TaMnCoAl (F-43m)
functional: r²SCAN
G: 146 GPa
Young modulus: 360 GPa